* Ce2H4S (space group R-3m, no. 166): r²SCAN E above hull 0.0 meV/atom, cohesive energy (E_coh) 4.03 eV per atom, density ρ 5.37 g/cm3
* RhNi9Cr2 (space group P4/mmm, no. 123): r²SCAN Cr magnetic moment 2.70 μ_B, Rh magnetic moment 0.98 μ_B
* ZnLa6Sb2 (space group P-62m, no. 189): r2SCAN+rVV10 plasma energy 1.74 eV, Fermi-surface rms average of vF 2.61 ×10⁵ m/s, ρ0 × λ 45.7 ×10⁻¹⁶ Ω m², minimum unscreened plasma frequency 1.42 eV, ħω_p (max) 2.26 eV, ρλ product along the best axis 28.8 ×10⁻¹⁶ Ω m²
* KI4 (space group P1, no. 1): r2SCAN+rVV10 E_form -0.63 eV per atom